{"formula": "amorphous InGaZnO4 quenched at 3 K/ps", "case": "Zn atom (bonded to 4 O; 3.65 Å from the defect) at an O vacancy holding one H (charge +1; as H on metal; the missing O was bonded to 2 Ga and 1 Zn; nearest metals Ga at 1.7 Å, Zn at 1.8 Å, Ga at 2.1 Å, Zn at 3.6 Å and In at 3.6 Å)", "xc": "HSE06 on r2SCAN geometries", "remark": "such values missed their lab check; a learned potential made the glass; includes a lasting rearrangement of the glass", "⁶⁷Zn NQCC (C_Q) [MHz]": 28.2}